- Rh-Co-Ag compound RhCo₃Ag in R3m: DFT (r2SCAN) volume 13.0 Å³/atom
- ordered NbSn₁.₅Ge₀.₅ in Fdd2, -1.2% [001] uniaxial strain: PET-MAD-S 1.6 (machine-learned potential) energy relative to the unstrained cell 0.135 meV/atom, uniaxial stress, positive in tension -0.278 GPa
- ordered Nb₂In₀.₅Ga₀.₅C in P6̄m2: hybrid DFT (HSE06) (remark: doubtful: it includes the strain energy of another functional's geometry) energy of formation -0.64 eV/atom
- MgBePb2P4 in I-4: hybrid DFT (HSE06) energy of formation -0.10 eV/atom